Simulation summary

When aqueous [VO(C6H5O7)(H2O)2]⁻ (distorted octahedral, doublet, ligand bound by 1 alcohol O and 2 carboxyl O, protonated at carboxyl O; ligand, in any protonation state: citrate) is calculated with ωB97M-V/SMD//B3LYP-D4 with no outer waters, the IAO partial charge of V is 1.41 e, the IAO group charge of cit is -2.13 e, the oxo oxygen partial charge from intrinsic atomic orbital analysis is -0.60 e, the average IAO charge per water ligand is 0.16 e, the IAO charge on the most positive H is 0.440 e and the unpaired spin population on the V atom is 1.10.